crystal & space group & system & theory & remark & result \\
\hline
monoclinic InGaZnO4 & P2/m & defect pair of a Ga antisite on the Zn site and a Zn vacancy (GaZn–VZn), net charge -1, row-wise ordering of Ga and Zn atoms & r2SCAN meta-GGA & such values missed their lab check & O 1s binding-energy shift from the defect-free crystal in the initial-state approximation (average of 2 atoms 4.3 Å from the defect center) -0.55 eV \\
gas-phase electron-impact dissociative ionization Ir(CO)(N2) + e⁻ → N2⁺ + Ir(CO) + 2e⁻ & - & - & PBE0-D3(BJ)//ωB97X-D3(BJ) & not checked against measurements & thermochemical threshold E_th(0 K) 16.95 eV \\
β-Si3N4(0001) with surface group densities of 6.0 nm⁻² for NH2 and 6.0 nm⁻² for NH & - & etch step (*N)2(*NH)SiBr + HF(g) → (*N)2(*NH)SiF + HBr(g) (HF replacing Br), 1.50 nm² surface cell & HSE06-D3(BJ)//r2SCAN+rVV10 with a CCSD(T) cluster correction & r2SCAN+rVV10 missed its lab check on barriers & forward barrier from the adsorbed state 1.82 eV; energy of the transition state with respect to the infinitely separated reactants 1.14 eV; E_a,rev (from adsorbed products) 2.02 eV \\
monoclinic CuAl (111) surface & C2/m & outer planes as cut: Cu/AlCu/Cu/Al2 at depths of 0.0/0.3/0.7/1.4 Å, axes: 12.1 × 4.1 × 6.9 Å & RPBE//rev-vdW-DF2 & not checked against measurements & work function φ 4.32 eV \\
amorphous Al2O3 surface with an OH density of 7.2 nm⁻² & - & Mo(C6H6)2 adsorbed on a full inhibitor layer of aniline (bound by aniline + OH* → C6H6N* + H2O; 4.5 per nm²), less one molecule per cell,, 1.11 nm² supercell & transition-state theory on optB88-vdW//r2SCAN+rVV10 & not checked against measurements; a structure isn't fully relaxed; one patch of a glass that a learned potential made; the slab has a lower form; with estimated vibrations & Arrhenius E_des for intact molecular desorption at 250 °C 0.72 eV; base-10 logarithm of the rate constant for desorption of the intact molecule in s⁻¹ at 150 °C 7.9; base-10 logarithm of the rate constant for desorption of the intact molecule in s⁻¹ at 250 °C 9.5; base-10 logarithm of the rate constant for desorption of the intact molecule in s⁻¹ at 350 °C 10.6 \\
reaction BHBr⁺(g) → BH⁺(g) + Br(g) & - & - & ωB97M-V//ωB97X-D3(BJ) & not checked against measurements & ΔE_diss(0 K) 5.91 eV \\
amorphous-phase Si4O5N2 & - & reaction Si-N + HF → Si-F + H-N of one molecule with one Si-N bond, cleavage of one typical 1.71 Å bond between the attacked Si (bonded to 1 O, 3 N) and N (bonded to 3 Si, at 113° and 119° to the cleaved bond) & rev-vdW-DF2 on r2SCAN+rVV10 geometries & not checked against measurements; a learned potential made the glass & pre-reaction complex (PRC) formation energy from the free gas molecule and the empty glass host -0.43 eV \\
clean m-HfO2(-111) & - & C atom (bonded to 3 H and Ga, and to Hf of the surface) of intact adsorbed GaMe3, adsorption density 0.76 nm⁻² & r2SCAN on r2SCAN+rVV10 geometries & - & ground-state q_Bader(C) -0.52 e; atoms-in-molecules (AIM) charge on C with the core vacancy present and its charge counted -1.26 e; adsorbate's uptake of Bader electrons in response to core ionisation (overstates the charge transfer) 0.17 \\
clean W(110) vs. a-Si3N4 bearing 4.3 NH2/nm² and 4.3 NH/nm² & - & initial uptake of HfCl4 after the inhibitor bis(dimethylamino)dimethylsilane (100 Pa; a full layer wherever it stays), partial pressure of the precursor: 10 Pa & transition-state theory on optB88-vdW//r2SCAN+rVV10 (no better than guessing on published processes) & r2SCAN+rVV10 missed its lab check on sticking probabilities; first steps on ideal surfaces, not a film's selectivity; one patch of a glass that a learned potential made; the limits are for a further step that takes 1 s or no time; the slab has a lower form; this approach missed its lab check on selectivity; uptake on Si3N4 may be too high; uptake on W(110) is rough & lower bound on log10(r_uptake on W(110) / r_uptake on Si3N4) at 150 °C -9.3; lower bound on log10(r_uptake on W(110) / r_uptake on Si3N4) at 250 °C -10.9; lower bound on log10(r_uptake on W(110) / r_uptake on Si3N4) at 350 °C -12.0; upper end of the range of log10(rate on W(110) / rate on Si3N4) for uptake at 150 °C -2.6; upper end of the range of log10(rate on W(110) / rate on Si3N4) for uptake at 250 °C -2.9; upper end of the range of log10(rate on W(110) / rate on Si3N4) for uptake at 350 °C -3.1 \\
amorphous In-Ga oxide (In:Ga = 1:2) & - & H atom (neighbours Ga at 1.53 Å (which has 3 O), Ga at 2.08 Å (5 O); nearest O at 2.26 and 2.42 Å) at interstitial H (charge -1; as H on metal; nearest metals Ga at 1.5 Å, Ga at 2.1 Å, In at 2.8 Å, Ga at 2.8 Å and In at 2.9 Å) & r2SCAN meta-GGA & such values missed their lab check, which had only other elements; a learned potential made the glass; usually not the lowest form at this charge & C_Q(²H) 0.089 MHz; quadrupolar asymmetry 0.15 \\
pristine Cu(100) & - & ordered monolayer of the thiol C12H26S (R-SH → RS* + ½ H2, R = dodecyl), 2-molecule cell, 5.26 molecules/nm² & rev-vdW-DF2 & this kind of calculation missed its lab check; without the metal adatoms that real thiolates bind & monolayer thickness d between the uppermost atoms of the uncoated substrate and of the molecules, neglecting H 15.3 angstrom \\
gaseous InCpMe & - & name: (cyclopentadienyl)(methyl)indium & ωB97M-V//ωB97X-D3(BJ) & - & C 2p contribution to the hole orbital after ionisation without geometry relaxation 40 %; In 5s contribution to the hole orbital after ionisation without geometry relaxation 33 %; In 5p contribution to the hole orbital after ionisation without geometry relaxation 17 %; root-mean-square orbital radius r_rms of the electron removed by vertical ionization 2.2 angstrom \\